Calculated properties

* adsorbate-free W(110), surface W atom (bonded to 10 W, and to Cl of the adsorbate; level with the adsorbate-free surface's top heavy atom; one of 4 alike) beside reacted TiCl4 (split into Cl2Ti (on W) and 2 × Cl (on W)), coverage 0.88 per nm²: PBEsol ΔSCF on r²SCAN+rVV10 geometries (remark: its lab check passed, but had no case like this; other products may be lower) core-level W 4f7/2 binding energy (from the Fermi level, calibrated to one measured line) 31.23 eV, core-level W 4f7/2 binding-energy shift (relative to the substrate's own line) -0.16 eV